{"formula": "WRuN", "sg": "C2/m", "xc": "PBEsol", "isotropic aggregate V_P [km s⁻¹]": 6.145, "shear sound speed (polycrystalline) [km s⁻¹]": 3.125, "θ_D from elastic constants [K]": 464.1}
{"formula": "SrLaAgIn", "sg": "F-43m", "xc": "PET-OMAD-S (machine-learned potential)", "isotropic aggregate V_P [km s⁻¹]": 3.122, "shear sound speed (polycrystalline) [km s⁻¹]": 1.546, "θ_D from elastic constants [K]": 167.8}
{"formula": "Sc2Ti2SiGe", "sg": "Imma", "xc": "HSE06", "isotropic aggregate V_P [km s⁻¹]": 6.738, "shear sound speed (polycrystalline) [km s⁻¹]": 3.877, "θ_D from elastic constants [K]": 486.9}
{"formula": "TiMo3CN", "sg": "Imm2", "xc": "PBEsol", "isotropic aggregate V_P [km s⁻¹]": 7.481, "shear sound speed (polycrystalline) [km s⁻¹]": 4.253, "θ_D from elastic constants [K]": 616.5}
{"formula": "Gd3CuAg2O6", "sg": "C2/m", "xc": "HSE06", "isotropic aggregate V_P [km s⁻¹]": 4.725, "shear sound speed (polycrystalline) [km s⁻¹]": 2.155, "θ_D from elastic constants [K]": 281.6}
{"formula": "rock-salt RbCl", "xc": "PET-OMAD-S (machine-learned potential)", "isotropic aggregate V_P [km s⁻¹]": 3.100, "shear sound speed (polycrystalline) [km s⁻¹]": 1.713, "θ_D from elastic constants [K]": 173.7, "measured": "longitudinal speed of sound 3.068 km/s (rock salt, 300 K, Hill average of single-crystal elastic constants, resonance), transverse speed of sound 1.62 km/s (B1, polycrystal), Debye temperature 165 K (calorimetric, limit T to 0 K)"}
{"formula": "Li2CuBi", "sg": "F-43m", "xc": "PET-OMat-S (machine-learned potential)", "isotropic aggregate V_P [km s⁻¹]": 3.230, "shear sound speed (polycrystalline) [km s⁻¹]": 1.712, "θ_D from elastic constants [K]": 219.7}
{"formula": "PtSe2", "sg": "Fd-3m", "xc": "PET-OMAD-S (machine-learned potential)", "isotropic aggregate V_P [km s⁻¹]": 2.666, "shear sound speed (polycrystalline) [km s⁻¹]": 1.498, "θ_D from elastic constants [K]": 174.1}
{"formula": "Nb4VCrMn6", "sg": "I4/mmm", "xc": "PBEsol", "isotropic aggregate V_P [km s⁻¹]": 6.571, "shear sound speed (polycrystalline) [km s⁻¹]": 3.275, "θ_D from elastic constants [K]": 465.6}
{"formula": "Cu2P", "sg": "Fm-3m", "xc": "PET-OMat-S (machine-learned potential)", "isotropic aggregate V_P [km s⁻¹]": 5.351, "shear sound speed (polycrystalline) [km s⁻¹]": 2.817, "θ_D from elastic constants [K]": 391.8}
{"formula": "HgMg3Te3Se", "sg": "R3m", "xc": "PBEsol", "isotropic aggregate V_P [km s⁻¹]": 3.372, "shear sound speed (polycrystalline) [km s⁻¹]": 1.619, "θ_D from elastic constants [K]": 171.2}
{"formula": "Sr2Ni2SiGe5", "sg": "Amm2", "xc": "PBEsol", "isotropic aggregate V_P [km s⁻¹]": 4.945, "shear sound speed (polycrystalline) [km s⁻¹]": 2.784, "θ_D from elastic constants [K]": 350.1}
{"formula": "LaSc3", "sg": "Cmmm", "xc": "r2SCAN", "isotropic aggregate V_P [km s⁻¹]": 4.257, "shear sound speed (polycrystalline) [km s⁻¹]": 2.465, "θ_D from elastic constants [K]": 270.9}
{"formula": "PdAl", "sg": "R-3m", "xc": "PET-OMAD-S (machine-learned potential)", "isotropic aggregate V_P [km s⁻¹]": 5.343, "shear sound speed (polycrystalline) [km s⁻¹]": 2.605, "θ_D from elastic constants [K]": 360.8}
{"formula": "Ta2NbW3C4", "sg": "Pm", "xc": "r2SCAN", "isotropic aggregate V_P [km s⁻¹]": 5.926, "shear sound speed (polycrystalline) [km s⁻¹]": 3.134, "θ_D from elastic constants [K]": 453.9}
{"formula": "Mg3CoMn6O16", "sg": "P3m1", "xc": "PBEsol", "remark": "not the ground state", "isotropic aggregate V_P [km s⁻¹]": 7.435, "shear sound speed (polycrystalline) [km s⁻¹]": 3.900, "θ_D from elastic constants [K]": 601.8}
{"formula": "MgHfAg2", "sg": "Fm-3m", "xc": "PET-OMAD-S (machine-learned potential)", "isotropic aggregate V_P [km s⁻¹]": 3.928, "shear sound speed (polycrystalline) [km s⁻¹]": 1.931, "θ_D from elastic constants [K]": 245.5}
{"formula": "Cu2MgSiSeSTe2", "sg": "Cm", "xc": "HSE12+SOC", "isotropic aggregate V_P [km s⁻¹]": 4.334, "shear sound speed (polycrystalline) [km s⁻¹]": 2.283, "θ_D from elastic constants [K]": 263.6}
{"formula": "YCu4Ga", "sg": "Cmmm", "xc": "PBEsol", "isotropic aggregate V_P [km s⁻¹]": 5.022, "shear sound speed (polycrystalline) [km s⁻¹]": 2.643, "θ_D from elastic constants [K]": 359.1}
{"formula": "LiNbF6", "sg": "Fm-3m", "xc": "SevenNet-l3i5+D3(BJ) (machine-learned potential)", "isotropic aggregate V_P [km s⁻¹]": 4.611, "shear sound speed (polycrystalline) [km s⁻¹]": 2.731, "θ_D from elastic constants [K]": 361.9}
{"formula": "Cu3ScIn2O6", "sg": "C2/m", "xc": "PBEsol", "remark": "doubtful: it relaxed to a cell whose proportions differ from the given one's by over 8%", "isotropic aggregate V_P [km s⁻¹]": 5.668, "shear sound speed (polycrystalline) [km s⁻¹]": 2.528, "θ_D from elastic constants [K]": 357.8}
{"formula": "BaSrNi2Si2", "sg": "Imma", "xc": "PBEsol", "isotropic aggregate V_P [km s⁻¹]": 3.321, "shear sound speed (polycrystalline) [km s⁻¹]": 1.986, "θ_D from elastic constants [K]": 227.0}
{"formula": "CaNiPt2Al2", "sg": "Cmmm", "xc": "HSE06", "isotropic aggregate V_P [km s⁻¹]": 5.153, "shear sound speed (polycrystalline) [km s⁻¹]": 2.974, "θ_D from elastic constants [K]": 385.1}
{"formula": "LuSc2S4", "sg": "C2/m", "xc": "PBEsol", "isotropic aggregate V_P [km s⁻¹]": 5.352, "shear sound speed (polycrystalline) [km s⁻¹]": 3.240, "θ_D from elastic constants [K]": 391.9}